Calculated properties

Task: estimate the r2SCAN result for a V_Na[0] center (site 1 of 2) in RbK3Na2As2 [P3m1] (32-atom supercell).
Answer: average nearest-neighbor outward relaxation at the defect site 0.156 angstrom and maximum change in position of a host atom 0.275 angstrom

Task: estimate the r2SCAN result for a V_In[0] center (site 1 of 2) in In3GaN2As2 [Amm2] (32-atom supercell) (remark: doubtful: the result may have an error that comes from the set-up or the analysis).
Answer: average nearest-neighbor outward relaxation at the defect site 0.182 angstrom

Q: What does r2SCAN give for a Zn_Mg[0] center (site 2 of 2) in ordered Mg0.5Zn0.5O [Cmmm] (24-atom supercell)?
A: The average nearest-neighbor outward relaxation at the defect site is 0.020 angstrom and the maximum change in position of a host atom is 0.023 angstrom.

Task: estimate the HSE06 result for a V_O[0] center (site 2 of 4) in CaB2O4 (calcium metaborate) [P1] (28-atom supercell).
Answer: average nearest-neighbor outward relaxation at the defect site -0.133 angstrom and maximum change in position of a host atom 0.200 angstrom

Task: estimate the PBEsol result for a neutral Fr vacancy (6-fold site) in Fr4IrO4 [C2/m] (36-atom cell) (remark: not the ground state).
Answer: average nearest-neighbor outward relaxation at the defect site 0.216 angstrom and maximum change in position of a host atom 0.294 angstrom

Task: estimate the r2SCAN result for a V_Ti[0] center in TiNbW4N6 [Pmm2] (48-atom supercell).
Answer: average nearest-neighbor outward relaxation at the defect site 0.080 angstrom and maximum change in position of a host atom 0.097 angstrom

Task: estimate the r2SCAN+D3(BJ) result for a Vac_Ti[0] center in Ti3VTe8 [R-3m] (24-atom supercell).
Answer: average nearest-neighbor outward relaxation at the defect site -0.030 angstrom and maximum change in position of a host atom 0.988 angstrom

Task: estimate the r2SCAN result for a P_Li[0] center in beta-lithium iron phosphate (28-atom supercell).
Answer: average nearest-neighbor outward relaxation at the defect site 0.093 angstrom and maximum change in position of a host atom 0.208 angstrom

Task: estimate the PBEsol result for a V_Ir[0] center (next to 6 Fe and 6 Ir) in FeIr2 [P21/m] (24-atom supercell).
Answer: average nearest-neighbor outward relaxation at the defect site -0.022 angstrom and maximum change in position of a host atom 0.050 angstrom

Task: estimate the r2SCAN result for a V_Ni[0] center in Mo6PtNi [P4/mmm] (32-atom supercell).
Answer: average nearest-neighbor outward relaxation at the defect site -0.009 angstrom and maximum change in position of a host atom 0.015 angstrom

Q: What does r2SCAN give for a V_N[0] center (site 3 of 8) in Zn3Al2Sn3N8 [Pm] (32-atom supercell)?
A: The average nearest-neighbor outward relaxation at the defect site is 0.097 angstrom and the maximum change in position of a host atom is 0.248 angstrom.

Task: estimate the r2SCAN result for a Ga_Cr[0] center in TaCrGaC [P-6m2] (32-atom supercell).
Answer: average nearest-neighbor outward relaxation at the defect site 0.061 angstrom and maximum change in position of a host atom 0.087 angstrom

Task: estimate the r2SCAN result for a V_Y[0] center in Y2Pd6B [Fm-3m] (36-atom supercell).
Answer: average nearest-neighbor outward relaxation at the defect site -0.037 angstrom and maximum change in position of a host atom 0.045 angstrom

Task: estimate the r2SCAN result for a V_Co[0] center (11-fold site) in Ti3Co2Pd2As4 [Pm] (33-atom supercell).
Answer: average nearest-neighbor outward relaxation at the defect site -0.026 angstrom and maximum change in position of a host atom 0.139 angstrom

Q: What does r2SCAN give for a neutral Sc-on-Ta antisite in Ba2ScTaO6 [P4/mmm] (40-atom cell)?
A: The average nearest-neighbor outward relaxation at the defect site is 0.093 angstrom and the maximum change in position of a host atom is 0.098 angstrom.

Q: What does r2SCAN+rVV10 give for a V_Se[0] center (site 4 of 4) in Ge8S3Se4Te [Pm] (32-atom supercell)?
A: The average nearest-neighbor outward relaxation at the defect site is -0.427 angstrom and the maximum change in position of a host atom is 0.532 angstrom.

Task: estimate the r2SCAN result for a V_F[0] center in LiTcF6 [Fm-3m] (32-atom supercell).
Answer: average nearest-neighbor outward relaxation at the defect site 0.092 angstrom and maximum change in position of a host atom 0.233 angstrom

Q: What does r2SCAN give for a neutral O vacancy (next to 1 Lu, 1 Sc and 1 Ta) in LuScTa2O8 [P2] (24-atom cell)?
A: The average nearest-neighbor outward relaxation at the defect site is -0.033 angstrom and the maximum change in position of a host atom is 0.086 angstrom.

Task: estimate the r2SCAN result for a Ge_Cu[0] center (5-fold site) in Ca2Cu3ZnGe4 [P-4m2] (30-atom supercell).
Answer: average nearest-neighbor outward relaxation at the defect site 0.113 angstrom and maximum change in position of a host atom 0.144 angstrom

Task: estimate the r2SCAN result for a V_C[0] center in Y6C2N [C2/m] (36-atom supercell).
Answer: average nearest-neighbor outward relaxation at the defect site 0.097 angstrom and maximum change in position of a host atom 0.113 angstrom

Task: estimate the r2SCAN result for a V_Al[0] center (site 3 of 4) in ordered Ba0.25Ca0.75Al2 [R3m] (48-atom supercell).
Answer: average nearest-neighbor outward relaxation at the defect site 0.096 angstrom and maximum change in position of a host atom 0.180 angstrom

Q: What does r2SCAN give for a neutral Ru vacancy in Sr2TiRuO6 [Fm-3m] (40-atom cell)?
A: The average nearest-neighbor outward relaxation at the defect site is 0.113 angstrom and the maximum change in position of a host atom is 0.280 angstrom.

Q: What does r2SCAN give for a V_Ti[0] center (6-fold site) in Ti3Nb3Si4 [Amm2] (30-atom supercell)?
A: The average nearest-neighbor outward relaxation at the defect site is -0.105 angstrom and the maximum change in position of a host atom is 0.176 angstrom.

Task: estimate the PBEsol result for a V_Sn[0] center (next to 4 Si) in Sn2Ge2Si3 [P1] (28-atom supercell) (remark: doubtful: a label or description may not fit the structure that was computed).
Answer: average nearest-neighbor outward relaxation at the defect site -0.766 angstrom

Task: estimate the r2SCAN result for a Lu_Y[0] center (site 1 of 2) in LaY2Lu3O9 [Cm] (30-atom supercell).
Answer: average nearest-neighbor outward relaxation at the defect site -0.040 angstrom and maximum change in position of a host atom 0.255 angstrom

Q: What does HSE06 give for a V_S[0] center (next to 4 Cd) in Cd7ZnS2Se6 [Pm] (32-atom supercell)?
A: The average nearest-neighbor outward relaxation at the defect site is -0.206 angstrom and the maximum change in position of a host atom is 0.749 angstrom.

Q: What does r2SCAN give for a neutral Pt-on-Mg antisite in MgPt2In [I4/mmm] (32-atom cell)?
A: The average nearest-neighbor outward relaxation at the defect site is -0.003 angstrom and the maximum change in position of a host atom is 0.084 angstrom.

Task: estimate the r2SCAN result for a V_Te[0] center (site 2 of 5) in Zn6STe5 [Pm] (24-atom supercell).
Answer: average nearest-neighbor outward relaxation at the defect site -0.137 angstrom and maximum change in position of a host atom 1.299 angstrom

Task: estimate the r2SCAN result for a neutral Ge vacancy (site 2 of 2) in Ge3Si13 [C2] (48-atom cell).
Answer: average nearest-neighbor outward relaxation at the defect site -0.294 angstrom and maximum change in position of a host atom 0.412 angstrom

Task: estimate the PBEsol result for a V_O[0] center (site 7 of 9) in La5LuO9 [P3m1] (45-atom supercell).
Answer: average nearest-neighbor outward relaxation at the defect site 0.087 angstrom and maximum change in position of a host atom 0.231 angstrom

Task: estimate the r2SCAN result for a Ga_Pt[0] center in SrPt3Ga2 [P6/mmm] (36-atom supercell).
Answer: average nearest-neighbor outward relaxation at the defect site -0.032 angstrom and maximum change in position of a host atom 0.153 angstrom

Task: estimate the r2SCAN result for an Au_Rh[0] center (site 1 of 2) in Y4Rh3Au [P4/mmm] (32-atom supercell).
Answer: average nearest-neighbor outward relaxation at the defect site 0.047 angstrom and maximum change in position of a host atom 0.048 angstrom